First-principles data

According to rev-vdW-DF2, the reaction (CH3)2NNH2* → N(CH3)2* + NH2* on Rh(111) precovered with 1.9 (EtCp) per nm² (1.57 nm² cell) has a N···N distance in the TS, breaking bond of 1.95 Å, an absolute value of the transition-state imaginary frequency, frozen slab of 269 cm⁻¹, a net adsorbate charge at the transition state from Bader analysis of -0.07 e and a zero-point vibrational energy correction to the forward reaction barrier of -0.10 eV.
According to rev-vdW-DF2, N₂H₄(ad) → 2 NH₂(ad) on Mo(110) (CO precoverage: 12.5 nm⁻²) (1.12 nm² surface supercell) has a N···N distance in the TS, breaking bond of 2.00 Å, an absolute value of the transition-state imaginary frequency, frozen slab of 516 cm⁻¹, a net adsorbate charge at the transition state from Bader analysis of -0.15 e and a zero-point vibrational energy correction to the forward reaction barrier of -0.15 eV.